Simulation summary

We ran PBEsol on MoWO$_{6}$ (P4mm, tetragonal) ((110) biaxial strain, ε = +1.2%) and found that its volume is 14 Å³/atom.